crystal; case; functional; remark; result
N occupying the oxygen site in amorphous 1:3:2 In-Ga-Zn oxide; replacing O that had bonds to Ga (1.84 and 2.01 Å) and Zn (1.98 and 2.16 Å), n-type limit (E_F at CBM), ½N2 and ½O2 reservoirs; HISS; "a learned potential made the glass; not checked against measurements, and a related check on crystals missed; a single hole may be bound too weakly; one site in one model"; energy required to form the defect in charge state 0 4.67 eV
NHN on Hf/N-terminated HfN(100); -; RPBE//rev-vdW-DF2; "the same calculation in rev-vdW-DF2 missed its lab check; the program warned about an electronic state"; formation energy referenced to gas-phase NH3 and H2 1.47 eV